{"compound": "TiB2", "space_group": "P6/mmm", "system": "C bound to the B vacancy, C coordinated by 3 B", "method": "DFT-r2SCAN", "shortest C-B interatomic distance [Å]": 1.70, "C–vacancy distance (vacancy on the nearest ideal B site) [Å]": 0.00}